Simulation summary

With SCAN, we obtain for the (0001) beta-N4Si3 surface [No. 176] (7.3-Å-thick slab) an ionization potential (IP) of 6.01 eV.
With WC, we obtain for the (11-20) AlO6ScY2 surface [No. 187] (5.3-Å-thick slab) an ionization potential (IP) of 4.72 eV.
Calculations on the (010) S2SeTeZn4 surface [No. 8] (6.1-Å-thick slab) with DFT-PBE yield an ionization potential (IP) of 5.70 eV.
With HSE06@PBE, we obtain for the (100) F4MgZn surface [No. 65] (9.7-Å-thick slab) an ionization potential (IP) of 10.64 eV.
Calculations on a sheet of Bi2BrCl5 with WC (remark: doubtful) yield an ionization potential (IP) of 7.76 eV.
With DFT-PBE, we obtain for the (001) surface of Hg3O2Cl2 [P21/c] (9.6 Å film) (remark: doubtful: the cells may differ in a second way, such as a distortion that only some of them made, so their differences needn't come from the stated change) an ionization potential (IP) of 6.96 eV.
With HSE06@PBE, we obtain for the (100) surface of Ga2AlP3 [Imm2] (7.7 Å film) an ionization potential (IP) of 5.97 eV.
Calculations on the (100) surface of beta-Ga2O3 [C2/m] (6.0 Å film) with DFT (LDA) yield an ionization potential (IP) of 7.41 eV.
Calculations on the (101) surface of BaSrCl4 [P4/mmm] (4.1 Å film) with PBEsol+D3 yield an ionization potential (IP) of 6.84 eV.
Calculations on a 2D form of As2S3 [No. 2] (thickness of 2 layers) with PBEsol+D3(BJ) yield an ionization potential (IP) of 5.29 eV.
Calculations on the (010) LaO4Sb surface [No. 60] (6.5-Å-thick slab) with DFT-PBE yield an ionization potential (IP) of 5.24 eV.
Calculations on a 2D form of GeSe2Sn [No. 26] (1 ML) with r2SCAN+rVV10 (remark: doubtful) yield an ionization potential (IP) of 4.88 eV.